At the HSE06 level, RbNa₂Au₃As₂ (No. 166) shows a theoretical bandgap of 0.61 eV. At the r2SCAN+rVV10 level, Sr₂SnN (No. 63) shows a density of electronic states at εF of 0.24 per eV per atom.